Computed values

Q: What does vdW-DF3-opt2 give for CdSr$_3$Cl$_8$ (R$\bar{3}$m, no. 166)?
A: The magnetic moment is 0.00 μ_B/atom.

Task: estimate the PBE result for NaNiCrCl6 (P-31c).
Answer: magnetic moment 0.00 μ_B/atom

Q: What does HSE06 give for AgMgAs (F$\bar{4}$3m, no. 216)?
A: The magnetic moment is 0.00 μ_B/atom.

Q: What does r2SCAN give for MnFeO$_5$As (C2/c, no. 15)?
A: The magnetic moment is 0.00 μ_B/atom.

Task: estimate the r²SCANh result for SrZn2As2 (P-3m1).
Answer: magnetic moment 0.00 μ_B/atom

Q: What does r2SCAN give for Gd3Rh2IrSn3 (P-62m)?
A: The magnetic moment is 2.45 μ_B/atom.

Task: estimate the r2SCAN result for LiRh(AsO4)F (P-1).
Answer: magnetic moment 0.00 μ_B/atom

Q: What does r2SCAN give for Ga$_2$Cs$_2$GeSb$_4$ (Ibam, no. 72)?
A: The magnetic moment is 0.00 μ_B/atom.

Task: estimate the PBE result for Mn5PtSn2 (P4/mmm).
Answer: magnetic moment 0.00 μ_B/atom

Task: estimate the r²SCAN+rVV10 result for VRb$_2$I$_2$Br$_4$ (Fmmm, no. 69).
Answer: magnetic moment 0.00 μ_B/atom

Task: estimate the r2SCAN result for Mn$_2$K$_3$P$_2$F (Imm2, no. 44).
Answer: magnetic moment 0.00 μ_B/atom

Task: estimate the r2SCAN result for Ir$_2$Sr$_2$K$_2$O$_9$ (P321, no. 150).
Answer: magnetic moment 0.00 μ_B/atom

Task: estimate the r2SCAN result for ScYGe (P$\bar{6}$2m, no. 189).
Answer: magnetic moment 0.66 μ_B/atom

Task: estimate the PBE result for Fe$_2$Hf$_2$SbTe (P$\bar{4}$m2, no. 115).
Answer: magnetic moment 0.16 μ_B/atom

Q: What does r²SCAN+rVV10 give for HfGa$_2$S$_4$ (P3m1, no. 156)?
A: The magnetic moment is 0.00 μ_B/atom.

Task: estimate the r²SCAN+U result for BeNi2F9 (P1) (remark: the magnetic order is undecided).
Answer: magnetic moment 0.25 μ_B/atom

Task: estimate the r2SCAN result for ReRbF$_5$ (P4/mmm, no. 123).
Answer: magnetic moment 0.00 μ_B/atom

Q: What does r²SCAN+U+rVV10 give for CoK$_2$O$_3$ (Cmcm, no. 63)?
A: The magnetic moment is 0.00 μ_B/atom.

Task: estimate the PBE result for ordered Ta$_{1.5}$Nb$_{3.5}$Si$_2$B (Cm, no. 8).
Answer: magnetic moment 0.00 μ_B/atom

Q: What does r2SCAN give for ZnTe$_2$O$_5$ (Pbcn, no. 60)?
A: The magnetic moment is 0.00 μ_B/atom.

Task: estimate the PBE result for Ac$_2$OC$_2$N$_4$ (C2/c, no. 15).
Answer: magnetic moment 0.00 μ_B/atom

Q: What does r²SCANh give for BeZnMg$_3$Se$_5$ (P1, no. 1)?
A: The magnetic moment is 0.00 μ_B/atom.

Q: What does r²SCAN+rVV10 give for ReNa$_2$Cl$_6$ (Fm$\bar{3}$m, no. 225)?
A: The magnetic moment is 0.00 μ_B/atom.

Q: What does r2SCAN give for KSnAs (P63mc)?
A: The magnetic moment is 0.00 μ_B/atom.

Task: estimate the PBE0 result for BeBaNH (Pmc2$_1$, no. 26).
Answer: magnetic moment 0.00 μ_B/atom

Task: estimate the r²SCAN+rVV10 result for Li2BeSnSe4 (Pc).
Answer: magnetic moment 0.00 μ_B/atom

Task: estimate the r2SCAN result for BaFe$_2$O$_4$ (barium monoferrite) (Cmc2$_1$, no. 36).
Answer: magnetic moment 0.00 μ_B/atom

Task: estimate the r²SCAN+rVV10 result for LiOsWO6 (R3).
Answer: magnetic moment 0.00 μ_B/atom

Task: estimate the r²SCAN+rVV10 result for CaPtB$_2$O$_6$ (R$\bar{3}$, no. 148).
Answer: magnetic moment 0.00 μ_B/atom

Task: estimate the r²SCANh result for AlSi$_3$P (Cc, no. 9).
Answer: magnetic moment 0.00 μ_B/atom

Task: estimate the r2SCAN result for rock-salt SnAs (Fm-3m).
Answer: magnetic moment 0.00 μ_B/atom

Q: What does r²SCAN+D4 give for CON$_2$S$_2$ (C2/c, no. 15)?
A: The magnetic moment is 0.00 μ_B/atom.